Formula & Space group & Case & expt. & Theory & Remark & Heat of formation [eV atom⁻¹] \\
\hline
NbIrIn & P-62m & - & - & r2SCAN meta-GGA & - & -0.36 \\
AlGa3N2PSb & Imm2 & - & - & DFT (PBEsol) & - & -0.15 \\
Cs2AgAuCl4F2 & Fmmm & - & - & AM05 & doubtful: it includes the strain energy of another functional's geometry & -1.28 \\
In$_3$ZnEu$_2$ & Cm & - & - & r2SCAN meta-GGA & - & -0.57 \\
CdCsAs & P4/nmm & - & - & r²SCAN+rVV10 & - & -0.57 \\
Cu$_4$Pd$_4$Pt & I4/mmm & - & - & r2SCAN meta-GGA & - & -0.10 \\
monazite-type anhydrous calcium sulfate & - & - & CaSO4 (Cmcm): formation enthalpy -1432.7 kJ/mol (298 K) & revTPSS & doubtful: it includes the strain energy of another functional's geometry & -2.17 \\
Ba2ThS6 & P42/nmc & - & - & r²SCAN+SOC & doubtful: it includes the strain energy of another functional's geometry & -1.95 \\
Cu$_8$Ti & I4/mmm & - & - & DFT-LDA & doubtful: it includes the strain energy of another functional's geometry & 0.03 \\
V3C & Pmmn & - & - & DFT (PBEsol) & - & -0.35 \\
SnPtCoU$_2$ & Pmc2$_1$ & - & - & SevenNet-0 (machine-learned potential) & doubtful: it relaxed to a cell whose proportions differ from the given one's by over 8% & -0.45 \\
Ni$_5$Ti & F$\bar{4}$3m & - & - & r2SCAN meta-GGA & - & -0.20 \\
BiInO$_3$ (bismuth indate) & Pnma & - & - & r²SCAN-L & doubtful: it includes the strain energy of another functional's geometry & -1.54 \\
Ca2CdI6 & C2/m & sheet, 1 layer & - & rVV10 & - & -1.54 \\
Cu$_5$Ag$_2$ & R$\bar{3}$m & - & - & MACE-MPA-0 (machine-learned potential) & - & 0.09 \\
Ba5CaAs6 & Amm2 & - & - & SCAN+rVV10 & doubtful: it includes the strain energy of another functional's geometry & -1.24 \\
Ca3La6BC2Sn3 & C2/m & - & - & PET-OMAD-S (machine-learned potential) & - & -0.41 \\
Sr2MgH6 & P-3m1 & - & - & PET-OMAD-S+D3(BJ) (machine-learned potential) & - & -0.56 \\
In8Se & I4/mmm & - & - & r2SCAN meta-GGA & - & -0.05 \\
In4GeS3 & Pmmn & - & - & DFT (PBEsol) & - & -0.32 \\
Zr$_2$SSe$_3$ & Pmn2$_1$ & - & - & rVV10 & - & -1.40 \\
SnGeO$_4$ & Pmmm & - & - & HSE06 hybrid DFT & - & -1.60 \\
Al$_2$Pt$_2$Ba & I4/mmm & - & - & r²SCAN-L & doubtful: it includes the strain energy of another functional's geometry & -0.97 \\
Pt5PdGe2Si & Amm2 & - & - & r²SCAN+D3(BJ) & doubtful: it includes the strain energy of another functional's geometry & -0.53 \\